r²SCAN run on Pd at the Σ9 (221)[1-10] symmetric tilt grain boundary in fcc Cu, one solute atom per 0.77 nm² (remark: not checked against measurements) finished: segregation energy to the free surface, referenced to a substitutional solute in bulk Cu, most favourable site on either fracture surface (negative favours segregation) = -0.14 eV
r²SCAN run on Co at the coincidence interface of Cu(111) with Ti-terminated TiN(111), one solute atom per 0.66 nm², matched at 4:3 surface cells, rotated by 30°, TiN strained by -2.4% and -2.4% (remark: not checked against measurements; an idealized interface, with no sites tried inside the TiN; the conductor would break within itself first) finished: free-surface segregation energy, solute on the TiN fracture surface, referenced to a substitutional site in bulk copper (negative if bound) = 0.25 eV
r²SCAN run on Co at the coincidence interface of Cu(111) with bcc Ta(110), one solute atom per 0.78 nm², matched at 14:10 surface cells, rotated by 10.2°, Ta strained by 3.1% and -2.7% (remark: not checked against measurements; an idealized interface, with no sites tried inside the Ta; the conductor would break within itself first) finished: free-surface segregation energy of a solute from a substitutional site in bulk Cu to the Cu fracture surface (negative if bound) = 0.01 eV
r²SCAN run on Co at the Cu/TaN coincidence phase boundary, (111) plane of Cu against the Ta-terminated (0001) plane of WC-type TaN, one solute atom per 0.66 nm², matched at 4:3 surface cells, rotated by 30°, TaN strained by -0.6% and -0.6% (remark: not checked against measurements; an idealized interface, with no sites tried inside the TaN; the host has moments that may be an artifact; the conductor would break within itself first) finished: free-surface segregation energy of a solute from a substitutional site in bulk Cu to the Cu fracture surface (negative if bound) = 0.01 eV
r²SCAN run on Si at the coincidence interface of Cu(111) with Si-terminated 3C-SiC(111), one solute atom per 0.72 nm², matched at 13:9 surface cells, rotated by 13.9°, SiC strained by -1.4% and -1.4% (remark: not checked against measurements; an idealized interface, with no sites tried inside the SiC; the conductor would break within itself first; includes a transfer of charge that parted faces wouldn't have) finished: free-surface segregation energy, solute on the SiC fracture surface, referenced to a substitutional site in bulk copper (negative if bound) = -0.85 eV
r²SCAN run on zinc segregated at the Cu(111)∥Ru(0001) coincidence interface, one solute atom per 0.72 nm², matched at 13:12 surface cells, rotated by 16.1°, Ru strained by -2.7% and -2.7% (remark: not checked against measurements; an idealized interface, with no sites tried inside the Ru; the conductor would break within itself first) finished: free-surface segregation energy of a solute from a substitutional site in bulk Cu to the Cu fracture surface (negative if bound) = -0.24 eV
r²SCAN run on Mn at the coincidence-type interphase boundary between (111)-oriented Cu and (0001)-oriented, Ta-terminated trigonal Ta2N, one solute atom per 0.72 nm², matched at 13:9 surface cells, rotated by 13.9°, Ta2N strained by -1.2% and -1.2% (remark: not checked against measurements; an idealized interface, with no sites tried inside the Ta2N; the conductor would break within itself first) finished: free-surface segregation energy of a solute from a substitutional site in bulk Cu to the Cu fracture surface (negative if bound) = -0.11 eV
r²SCAN run on Zn segregant at the O-terminated Cu(111)/SiO2(0001) coincidence interface (SiO2 as α-quartz), one solute atom per 0.66 nm², matched at 4:1 surface cells, rotated by 0°, SiO2 strained by 2.8% and 2.8% (remark: not checked against measurements; an idealized interface, with no sites tried inside the SiO2; the conductor would break within itself first; the bare oxygen-rich face may have a lower form) finished: free-surface segregation energy of a solute from a substitutional site in bulk Cu to the Cu fracture surface (negative if bound) = -0.38 eV
r²SCAN run on nickel at the coincidence-lattice interface of copper (111) with the (0001) face of β-phase Si3N4, one solute atom per 0.50 nm², matched at 9:1 surface cells, rotated by 0°, Si3N4 strained by -0.3% and -0.3% (remark: not checked against measurements; an idealized interface, with no sites tried inside the Si3N4; the conductor would break within itself first; the fracture surfaces are metastable; includes a transfer of charge that parted faces wouldn't have) finished: free-surface segregation energy, solute on the Si3N4 fracture surface, referenced to a substitutional site in bulk copper (negative if bound) = 0.22 eV